Simulation summary

wurtzite CdTe, external pressure of 1 GPa; DFT (PBE); (V − V$_{0}$)/V$_{0}$ -2.619 %
MoC2 (I4/mmm); DFT (PBE); density of states at the Fermi level 0.590 states/eV per atom; average band velocity magnitude at E$_{F}$ 5.385 10⁵ m/s
wurtzite AlSb, +1% biaxial (11$\bar{2}$0) strain at constant perpendicular cell length; GLLB-SC; directionally averaged hole effective mass (harmonic mean) 0.256 mₑ; vs measured: unstrained AlSb (F-43m): hole mass = 0.39 m_e
rhombohedral MgZn$_{6}$O$_{7}$ (R3m), +3% biaxial (0001) strain at constant perpendicular cell length; PBEsol+D3(BJ); electron effective mass m* 0.16 mₑ